DFT results

Within ωB97X-D3(BJ), gaseous Ni(NMe2)2⁻ (doublet, anion of: bis(dimethylamido)nickel) is found to have a Hirshfeld charge on the Ni atom of -0.03 e, a Hirshfeld charge on each dimethylamido ligand of -0.48 e, a Hirshfeld spin population on the Ni atom of 0.88 and a Hirshfeld spin population on each dimethylamido ligand of 0.06.
Within LAK on r2SCAN geometries, SiGe (F-43m) with In on 3.12% of the Ge sites (7.3×10²⁰ cm⁻³) (ordered alloy, periodic array of neutral dopants, at the undoped r2SCAN lattice, no spin-orbit coupling) (remark: not checked against measurements) is found to have a shift on doping of the lowest level into which the valence band edge splits of -0.784 eV, a spectral weight of the lowest level into which the valence band edge splits of 9 %, a shift on doping of the second-lowest level into which the valence band edge splits of 0.171 eV and a spectral weight of the second-lowest level into which the valence band edge splits of 89 %.
*CH₂C(CH₂)O + *O → *CH₂C(CH)O + *OH on Cu(111) was studied in rev-vdW-DF2 (remark: this method missed its lab check), where its activation barrier from the separately adsorbed reactants equals 1.23 eV.
Within r2SCAN+rVV10, a P4mm PbTiO₃(001) ferroelectric capacitor with SrO-terminated SrRuO₃(001) top and bottom electrodes in short circuit (17 cation planes thick, ending in TiO2, at -2% biaxial strain, cubic perovskite SrRuO3 strained to fit the film, abrupt single-domain model, at the interface that the polarization points away from) (remark: not checked against measurements) is found to have an areal density of contacts from the film's Ti to the electrode's Sr of 27.7 per nm², a shortest length of contacts from the film's Ti to the electrode's Sr of 3.37 Å and a mean length of contacts from the film's Ti to the electrode's Sr of 3.37 Å.
the reaction H₂O* + I* → HI* + OH* on Si-terminated NiSi₂(111) was studied in rev-vdW-DF2 (remark: not checked against measurements), where its reaction energy (each species adsorbed separately) equals 0.23 eV.
Within PBE0-D3(BJ)//ωB97X-D3(BJ), the polar dissociation of an isolated HfF₂(NH₃) molecule to HfF₂⁻ and NH₃⁺ by electron impact (remark: not checked against measurements; the spin-orbit correction may lower a closed shell slightly too much) is found to have a thermochemical threshold energy at 0 K of 10.04 eV.
A surface Ir atom (bonded to 9 Ir, and to N of the adsorbate; 1.2 Å below the adsorbate-free surface's top heavy atom) beside adsorbed atomic N on Ir(111)-(2×2) with 0.25 ML of O in fcc sites (coverage 0.98 per nm²) was studied in r2SCAN on r2SCAN+rVV10 geometries, where its Bader charge of Ir (ground state) equals 0.20 e and its Bader charge of Ir (with the core hole, counting its charge) equals 0.04 e.
Within scalar-relativistic MP2, an isolated neutral P–Br atom pair (lowest electronic state found, head-on collision, by centre-of-mass energy) (remark: not checked against measurements) is found to have a distance of closest approach (at 1 eV) of 1.700 Å, a distance of closest approach (at 3 eV) of 1.629 Å, a distance of closest approach (at 10 eV) of 1.479 Å, a distance of closest approach (at 30 eV) of 1.277 Å, a distance of closest approach (at 100 eV) of 1.000 Å and a distance of closest approach (at 300 eV) of 0.736 Å.
Within r2SCAN, carbon-doped Si₃Ge (P-4m2) with [C_Si] = 1.5×10²¹ cm⁻³ (4.17% of that sublattice) (ordered alloy, periodic array of neutral dopants, site beside 4 Si, at the undoped r2SCAN lattice, site symmetry -42m, no spin-orbit coupling) (remark: not checked against measurements; another form is close in energy, and other methods may prefer it) is found to have a band velocity relative to the undoped band's (corrected for the array's band folding, conduction band, at the level that one electron per dopant would reach) of 0.95, a spectral weight kept by the unfolded band (conduction band, at the level that one electron per dopant would reach) of 91 %, a share of the band on C (conduction band, at the level that one electron per dopant would reach) of 2.0 % and a share of the band on the replaced atom before doping (conduction band, at the level that one electron per dopant would reach) of 2.1 %.
a threefold-coordinated Si atom with one dangling bond and three N neighbours, near the interface between Si₃N₄ and the polar faces of Al₀.₂₅Ga₀.₇₅N (1.0 Å into the amorphous Si3N4 from interface 2, the N face, (000-1), of Al0.25Ga0.75N against Si3N4, total charge 0, reaction: Si• + H2 → Si-H + H) was studied in r2SCAN + harmonic transition-state theory (remark: one path at one site in one model; only H's modes are counted; no tunnelling; not checked against measurements), where its kinetic isotope effect on the forward rate, hydrogen over deuterium (at 125 °C) equals 4.9 and its kinetic isotope effect on the forward rate, hydrogen over deuterium (at 400 °C) equals 2.9.
Within scalar-relativistic ωB97M-V, an isolated neutral Ti–Au atom pair (lowest electronic state found, head-on collision, by centre-of-mass energy) (remark: not checked against measurements) is found to have a distance of closest approach (at 1 eV) of 1.917 Å, a distance of closest approach (at 3 eV) of 1.809 Å, a distance of closest approach (at 10 eV) of 1.600 Å, a distance of closest approach (at 30 eV) of 1.364 Å, a distance of closest approach (at 100 eV) of 1.096 Å and a distance of closest approach (at 300 eV) of 0.865 Å.
A C atom (bonded to 2 H and C, and to Ga of the surface) of intact adsorbed C2H4 on am-InGaZnO₄ with a surface OH concentration of 6.9 per nm² (coverage 0.86 per nm²) was studied in r2SCAN on r2SCAN+rVV10 geometries (remark: one small patch, and a learned potential made the glass; the surface is metastable, as it has a lower form; a bond of the surface opens), where its Bader charge of C (ground state) equals -0.38 e, its Bader charge of C (with the core hole, counting its charge) equals -1.18 e and its adsorbate's gain of Bader electrons with the core hole (which overstates the charge transfer) equals 0.44.
Within HSE06 (relaxed in HSE06) + transition-state theory with r2SCAN prefactors, H interstitial in amorphous In-Ga-Zn-O (In:Ga:Zn = 10:1:1) (177-atom sample no. 2) (remark: a learned potential made the glass; the activation energy is too high, to judge by measurements) is found to have an activation energy of the defect's diffusivity (charge +1, 100 to 400 °C) of 1.62 eV and a log10 of the diffusivity's Arrhenius prefactor in cm²/s (charge +1, 100 to 400 °C) of 0.3.
EtSH adsorbed on bare α-Al2O3(0001) (coverage 0.73 per nm², intact) was studied in r2SCAN+rVV10 in VASP (remark: not checked against measurements), where its adsorption energy (negative if bound) equals -1.45 eV.
Within a mean-field microkinetic model on optB88-vdW//rev-vdW-DF2 (worse than guessing on published processes), thermal ALD of RhSi on silicon-terminated RhSi(011) (MnP structure type, b < a < c) with [RhCl(CO)₂]2 as the precursor followed by Si₃H₈ as the co-reactant (doses: 10 Pa for 2 s then 100 Pa for 10 s, with 5 s purges) (remark: this model missed its lab check; growth from the precursor alone may be false; the model has no sink for the precursor's carbon, so any that stays limits growth; some by-products' volatility is assumed; saturation is unsure, as dense layers rebuild the surface; a dose's limit may be the assumed depth at some temperatures) is found to have a lowest temperature of the ALD window (scanned from 50 to 400 °C) of 200 °C.
Within ωB97M-V without VV10//ωB97X-D3(BJ), gaseous BCl(OMe) (name: chloro(methoxo)boron) is found to have a dipole moment of 2.57 D.